compound; symmetry; system; functional; Bader charge on Na for defect charge state q = -1 [e]
ordered GeSe0.75S0.25; P-1, no. 2; sodium replacing germanium, an ordered alloy, on the 2i site with 1 S + 2 Se neighbours at a mean 2.53 Å; r²SCAN+rVV10; 0.86